DFT results

We ran hybrid DFT (HSE06) on Ge on Si's site next to a vacancy of Si in 3C-SiC in F-43m (in the lowest form on its migration path) (remark: not checked against measurements) and found that its algebraically smallest eigenvalue of Pij, the elastic dipole tensor, in the 0 charge state (positive if the crystal expands) is -24.3 eV, its intermediate eigenvalue of the elastic dipole tensor in charge state 0 (positive for lattice expansion) is -11.8 eV and its largest principal value of the elastic dipole tensor in charge state 0 (positive for lattice expansion) is 7.8 eV.
We ran transition-state theory on r2SCAN+rVV10 on the reaction GaCl3(g) + H* → GaCl2* + HCl(g) (exchange with a surface group; the molecule's Cl atom bonds to the surface group's H atom, and the rest of the molecule stays on the surface) at a surface N adatom on 2×2-reconstructed GaN(0001) surface with N adatoms and H coverage (1.05 nm² supercell) (remark: not checked against measurements; the products lie above the transition state; the saddle may be that of another motion) and found that its log10 of the rate constant in s⁻¹ from the adsorbed state at 700 °C is -2.6, its log10 of the rate constant in s⁻¹ from the adsorbed state at 900 °C is 0.3 and its log10 of the rate constant in s⁻¹ from the adsorbed state at 1100 °C is 2.3.
When the reaction [C5HF6O2]* + HfCl4 → Cl* + [C5HF6O2]HfCl3 at a full inhibitor layer of hexafluoroacetylacetone (enol) (bound by Hhfac + NH2* → C5HO2F6* + NH3; 1.7 per nm²) on amorphous Si3N4 with 4.3 NH2 and 4.3 NH per 100 Å² of surface (surface cell area 1.16 nm²) is calculated with r2SCAN+rVV10 (remark: one patch of a glass that a learned potential made; the slab has a lower form), the Bader atomic charge of the Si atom taking part in the reaction, at the transition state is 3.07 e, the Bader atomic charge of the O atom taking part in the reaction, at the transition state is -1.26 e, the Bader atomic charge of the Hf atom taking part in the reaction, at the transition state is 2.51 e and the Bader atomic charge of the Cl atom taking part in the reaction, at the transition state is -0.65 e.
We ran PBE0-D3(BJ)/SMD//B3LYP-D4 on Si-Br bond cleavage in Si(SiH3)3-Br (cluster model of halogen-etched Si) by aqueous HF2⁻ (with 3 extra explicit water molecules and 1 M etchant, via an associative route) (remark: this method missed its lab check; rough, as its top isn't a saddle) and found that its maximum Gibbs energy rise from the reactants or any minimum to a later transition state at 25 °C is 54.2 kJ mol⁻¹ and its log₁₀(k_TST/s⁻¹) per bond (25 °C, [etchant] = 1 M) is 3.3.
We ran r2SCAN-D4/SMD//B3LYP-D4 on aqueous-phase Ga–As bond scission in the GaAs cluster model Ga(OH)2(H2O)-AsH2 by CH3COOH (with 3 extra explicit water molecules and 1 M etchant, route where the new group first attaches to the metal) (remark: this method missed its lab check; a lower path may exist; the metal has fewer neighbors than in many solids, so may react far more easily than its film; the metal may hold too few waters; ωB97M-V's barriers on metals are below measured ones) and found that its maximum Gibbs energy rise from the reactants or any minimum to a later transition state at 25 °C is 82.6 kJ mol⁻¹ and its log₁₀(k_TST/s⁻¹) per bond (25 °C, [etchant] = 1 M) is -1.7.
We ran r2SCAN+rVV10 on the reaction LaH2* + F* → La vacancy + LaH2F(g) at a top La atom (originally bonded to 9 F) on LaF3(0001) (1.33 nm² cell) (remark: not checked against measurements) and found that its etch product desorption energy is 6.59 eV.
When the gas-phase reaction TaH3Cp2 → TaH3Cp + Cp is calculated with ωB97M-V//PBE0-D3(BJ) (remark: not checked against measurements), the reaction enthalpy at 298 K is 458.3 kJ mol⁻¹.
When Cd substituting for Si in α-quartz silicon dioxide (charge -2, atom: O with 1 Si at 1.56 Å and 1 Cd at 2.12 Å, 2.1 Å from the defect) is calculated with r2SCAN ΔSCF (remark: such values missed their lab check), the ΔBE(O 1s) vs. defect-free bulk is -4.36 eV, the initial-state component of the oxygen 1s XPS chemical shift, referenced to the defect-free host is -3.72 eV and the final-state contribution to the O 1s core-level shift relative to the perfect crystal is -0.64 eV.
We ran optB88-vdW//rev-vdW-DF2 on MoO(NH)(OH)Cl adsorbed on Mo/N-terminated β-Mo2N(001) (remark: the same calculation in rev-vdW-DF2 missed its lab check) and found that its ΔE_form, energy zero set by solid Mo and HCl, NH3, H2O and H2 gases is -5.13 eV.
When a 6-layer stack of H-MoTe2 in AbA BcB AbA BcB AbA BcB stacking (site letters run upward through the stack, cations lowercase and anions uppercase) is calculated with rev-vdW-DF2 (remark: not checked against measurements), the lattice constant set equal to that of the freestanding monolayer is 3.523 Å, the layer-layer binding energy per vdW interface is 22.84 meV Å⁻², the electrostatic potential jump from the vacuum below to the vacuum above is -58.3 mV and the 2D electric polarization along the upward surface normal is -0.516 pC/m.
We ran r2SCAN on r2SCAN+rVV10 geometries on a Mo atom (bonded to 2 O and 2 Cl, and to 2 O of the surface) of intact adsorbed MoO2Cl2 on InGaZnO4 (amorphous, bare surface) (areal coverage of 0.86 per square nanometer) (remark: one small patch, and a learned potential made the glass; partly dissociated, with a bond stretched by over 18%; at best metastable, as a reacted form is lower) and found that its Bader effective charge of molybdenum in the ground state is 2.60 e.
When the reaction Zr(NMe2)4 → Zr(NMe2)3* + NMe2* (Zr(NMe2)4 = tetrakis(dimethylamido)zirconium) on Co (0001), bare (surface cell area 0.84 nm²) is calculated with optB88-vdW//r2SCAN+rVV10 (remark: not checked against measurements), the energy of the adsorbed products relative to the separated reactants is -2.32 eV.
When an additional indium atom in an amorphous Si-rich SiN:H matrix with 13 atomic percent hydrogen (mean over the most stable site of each cell) is calculated with DD-PBE0 on r2SCAN geometries (remark: not checked against measurements; the glass is a bond-switching model; a charge between them is left out, as it didn't stay on the guest), the (+3/+1) transition level above the valence band is 0.36 eV.
When the gas-phase reaction CH3N(CH3)CH2C(CH3)O → CH3N(CH2)CH3 + CH3CO is calculated with ωB97M-V//PBE0-D3(BJ) (remark: not checked against measurements), the reaction enthalpy at 298 K is 308.6 kJ mol⁻¹.
When the gas-phase reaction GaI → Ga + I is calculated with PBE0-D3(BJ), the Ga-I bond length to the leaving ligand in the reactant is 2.590 Å, the total bond order to the leaving ligand (Wiberg-Mayer analysis) is 1.25, the relaxed bond stiffness (inverse compliance) of the bond being cleaved is 119 N/m, the Bader charge of the leaving ligand in the reactant is -0.55 e and the electronic dissociation energy with fragments kept at their geometries in the reactant is 369 kJ mol⁻¹.
We ran DFT (PBEsol) on a rutile TiO2 supercell (8 formula units) containing 1 oxygen vacancy and 2 Y substituting for Ti (lowest-energy arrangement identified, coherent (110) epitaxial film on IrO2, Cm, a ≤ b in the ideal rutile setting, single-domain constant-strain response at 0 K) (remark: the same calculation in r2SCAN+rVV10 missed its lab check; the rutile cell is partly reconstructed; functionals disagree on how polar it is; for one orientation of the dopants; the cell is polar, so this may be a frozen ferroelectric's response; undoped rutile TiO2 comes out much too soft) and found that its avg. static dielectric constant κ is 50.3, its zero-frequency dielectric constant for E ⊥ film plane is 16.1, its εs along a is 25.1, its zero-frequency dielectric constant for E ∥ b is 32.1 and its static k value in the c direction is 93.6.